crystal & space group & case & functional & result \\
\hline
NiCo₂Rh & P3m1 & (11-20) surface, 3.8 Å thick & DFT-PBEsol & density of states within about 0.2 eV of the Fermi energy 1.410 states/eV per atom; spin polarization near the Fermi level -52.26 %; largest single-site spin moment (m_max) 1.992 Bohr magnetons \\
Ga₂FeY₈ & C2/m & (100) surface, 8.5 Å thick & HSE03 & density of states within about 0.2 eV of the Fermi energy 0.493 states/eV per atom \\
NiRuSrSi₂ & I-4m2 & - & hybrid DFT (HSE06) & density of states within about 0.2 eV of the Fermi energy 0.234 states/eV per atom \\
CuNi₃ & C2/m & (010) surface, 7.4 Å thick & DFT (r2SCAN) & density of states within about 0.2 eV of the Fermi energy 0.854 states/eV per atom; spin polarization near the Fermi level -65.68 %; largest single-site spin moment (m_max) 0.850 Bohr magnetons \\